Calculated properties

compound; symmetry; system; functional; remark; maximum zone-center phonon frequency (no LO-TO splitting) [1/cm]
Mg2ScSn; P4/mmm; +2.4% biaxial strain in the (001) plane; DFT-PBEsol; without LO-TO splitting; 264